{"formula": "Pb2Bi", "sg": "P6/mmm", "xc": "DFT-PBE", "density [g/cm³]": 10.84, "mean distance to the nearest neighbour [Å]": 3.326, "lattice constant a [Å]": 5.659, "lattice constant c [Å]": 3.442, "mean distance from the Pb site to its 11 nearest neighbours [Å]": 3.531}
{"formula": "ZrMoN2", "sg": "P-3m1", "xc": "DFT-PBEsol", "density [g/cm³]": 8.232, "mean distance to the nearest neighbour [Å]": 2.207, "lattice constant a [Å]": 2.937, "lattice constant c [Å]": 5.811, "mean distance from the Zr site to its 6 nearest neighbours [Å]": 2.288}
{"formula": "Cs2Cd3As2Se", "sg": "P6/mmm", "xc": "DFT-PBE", "density [g/cm³]": 2.787, "mean distance to the nearest neighbour [Å]": 3.141, "lattice constant a [Å]": 8.640, "lattice constant c [Å]": 7.665, "mean distance from the As site to its 3 nearest neighbours [Å]": 2.494}
{"formula": "monoclinic WGeSiO6", "sg": "P2", "xc": "DFT-PBE", "density [g/cm³]": 4.267, "mean distance to the nearest neighbour [Å]": 1.705, "lattice constant a [Å]": 4.687, "lattice constant b [Å]": 6.454, "lattice constant c [Å]": 5.338, "β of the conventional cell [°]": 113.5}